{"formula": "surface-bound SiH₂OCH₃ on silicon-terminated TaSi₂(10-12)", "xc": "rev-vdW-DF2", "remark": "the surface itself rearranges", "d_O–Si of the adsorbed species [Å]": 1.85, "length of the longest Si-H bond within the adsorbed species [Å]": 1.64}